Simulation summary

At the r2SCAN level, CuSn (space group P21/m) shows a density of states within about 0.2 eV of the Fermi energy of 0.312 states/eV per atom and a mean Fermi speed of 11.54 10⁵ m/s.
At the LDA+U level, DyCoSi3 (space group I4mm) shows a density of states within about 0.2 eV of the Fermi energy of 0.329 states/eV per atom, a spin polarization ratio near the Fermi energy of -5.75 % and a largest single-site spin moment (m_max) of 4.920 Bohr magnetons.